Task: estimate the HSE06 hybrid DFT result for K2BC3N3(010) (Fdd2) (13.3-Å-thick slab).
Answer: E_vac − E_VBM 4.1 eV

Q: What does MS-B86bl give for a free-standing 2D crystal of Zr2Se3Te (C2/m) (2-layer stack)?
A: The E_vac − E_VBM is 5.0 eV.